{"compound": "CaFe2(P2O7)2", "space_group": "P-1", "method": "HSE06", "theoretical band gap [eV]": 3.80}
{"compound": "rubidium silver tin bromide (Rb2AgSnBr5)", "space_group": "Cmc2_1", "method": "r2SCAN+rVV10", "theoretical band gap [eV]": 2.53}
{"compound": "sphalerite (zinc(II) sulfide)", "experiment": "band gap 3.68 eV (zincblende, 300 K)", "method": "GW (G0W0 from r2SCAN)", "theoretical band gap [eV]": 3.74}
{"compound": "Sn2OF2", "space_group": "C2/m", "method": "HSE06", "theoretical band gap [eV]": 3.12}
{"compound": "SrGeSe2", "space_group": "C2/c", "method": "HSE06", "theoretical band gap [eV]": 1.84}
{"compound": "(ClO2)BF4", "space_group": "Cc", "method": "HSE06", "theoretical band gap [eV]": 4.06}
{"compound": "sodium lanthanum praseodymium sulfide (Na2LaPrS4)", "space_group": "P2/m", "method": "HSE06", "remark": "4f levels left out", "theoretical band gap [eV]": 3.14}
{"compound": "PbGa2Br2Cl2", "space_group": "C2/m", "method": "r2SCAN+rVV10", "theoretical band gap [eV]": 2.26}
{"compound": "Na6BrCl5", "space_group": "C2/m", "method": "HSE06", "theoretical band gap [eV]": 6.17}
{"compound": "MnIn2Cr2S6", "space_group": "C2/m", "method": "HSE06", "theoretical band gap [eV]": 0.00}
{"compound": "thallium yttrium mercury sulfide (TlYHgS3)", "space_group": "Cmcm", "method": "HSE06", "theoretical band gap [eV]": 2.19}
{"compound": "niobium aluminum boride (NbAlB4)", "space_group": "Immm", "method": "r2SCAN", "theoretical band gap [eV]": 0.00}
{"compound": "iron copper antimonide (FeCuSb)", "space_group": "P4/nmm", "method": "HSE06", "theoretical band gap [eV]": 0.00}
{"compound": "barium platinum gold nitride (Ba2PtAuN)", "space_group": "P4/mmm", "method": "r2SCAN+rVV10", "theoretical band gap [eV]": 0.00}
{"compound": "NaRaScSi2O7", "space_group": "P2_1/m", "method": "r2SCAN", "theoretical band gap [eV]": 5.21}
{"compound": "Rb2KTlCl6", "space_group": "P21/c", "method": "HSE06", "theoretical band gap [eV]": 3.89}